First-principles data

When germanium incorporated on the gallium sublattice in Ga1 In1 O4 Zn1 (space group #160) (ordered cell, defect charge +1) is calculated with DFT-PBEsol, the d(Ge–O) for the 3 closest O atoms is 1.85 Å, the force constant k of the Ge–O stretch (3 nearest O atoms) is 11.4 eV/Å², the distance between Ge and its 4th closest O neighbour is 1.90 Å, the bond-stretching force constant k between Ge and its 4th closest O atom is 7.6 eV/Å², the distance between Ge and its 5th closest O neighbour is 1.92 Å and the bond-stretching force constant k between Ge and its 5th closest O atom is 7.3 eV/Å².

We ran B2GP-PLYP-D3(BJ)//ωB97X-D3(BJ) on the gas-phase dissociative ionization e⁻ + W(vinyl)Cl5 → W(vinyl)Cl4 + Cl⁺ + 2 e⁻ (remark: not checked against measurements) and found that its reaction threshold energy from thermochemistry at 0 K is 14.93 eV.

We ran r2SCAN+rVV10 on a free-standing (001) slab of antipolar orthorhombic (Pbca) HfO2 with 6 cation layers (indices for (a, b, c) = (10.0, 5.2, 5.0) Å, 5 H2O(ads) per 52 Å² on each side) (remark: not checked against measurements) and found that its ECN of cation layer 1 from each surface, averaged over the two sides is 6.7, its ECN of cation layer 2 from each surface, averaged over the two sides is 6.8 and its ECN of cation layer 3 from each surface, averaged over the two sides is 6.9.

When tris(acetylacetonato)ruthenium adsorbed on a full inhibitor layer of (dimethylamino)trimethylsilane (bound by SiMe3(NMe2) + H* → SiC3H9* + C2H7N; 0.7 per nm²) on SiOCH, modeled as methylated amorphous SiO2 with 2.8 Si-CH3 and 1.4 OH per nm² (1.45 nm² of surface per supercell) is calculated with rev-vdW-DF2//r2SCAN+rVV10 (remark: not checked against measurements; crowded by its periodic images; one patch of a glass that a learned potential made; the slab may have a lower form), the adsorption energy of the intact molecule, negative when bound is -1.03 eV.

We ran HISS on a near-interface N dangling bond with three Ga back bonds for SiO2 on polar-oriented Al0.25Ga0.75N (0.9 Å into the Al0.25Ga0.75N from interface 2, the N face, (000-1), of Al0.25Ga0.75N against SiO2, total charge +1, reaction: N-H + H on an anion → bare N + H2) (remark: one path at one site in one model; not checked against measurements) and found that its energy of the reaction's starting state measured from an isolated uncharged dangling bond, H2 in vacuum and a hole at the Al0.25Ga0.75N valence-band top is -6.35 eV.

We ran ωB97M-V//ωB97X-D3(BJ) on the breakup of the free diatomic anion GaH⁻ into Ga⁻ and a neutral hydrogen atom (remark: not checked against measurements; an atom's spin-orbit lowering may be too small; more diffuse functions might bind the anion more) and found that its dissociation energy at 0 K is 2.67 eV.

We ran HSE06 on r2SCAN+rVV10 geometries on the antipolar Pbca phase of ZrO2 (ε_xx = ε_yy = +3% referred to the polar phase's (111) plane, this phase's own lowest-energy orientation) (remark: not checked against measurements) and found that its calculated bandgap is 5.2 eV.

We ran HISS on an O vacancy in amorphous In-Ga-Zn oxide (In:Ga:Zn = 3:1:1) (168-atom sample no. 6) (remark: a learned potential made the glass; not checked against measurements) and found that its long-range migration barrier from the lowest-energy site, charge state +2 is 1.95 eV.